Task: estimate the HSE06 result for the C_Si defect near the polar-face SiO2/4H-SiC interface (0.8 Å into the 4H-SiC from interface 1, the Si face, (0001), of 4H-SiC against SiO2, at a site bonded to 3 C + 1 O) (remark: one site in one model; a metastable level; includes a wider rearrangement of the stack; its depth differs with its charge; this method missed its lab check; includes rebonding).
Answer: vertical level above valence band of 4H-SiC (charge +1 to 0) 2.97 eV, relaxation energy after the vertical transition (charge +1 to 0) 2.82 eV and mass-weighted displacement ΔQ between the charge states (+1/0) 15.2 amu^½ Å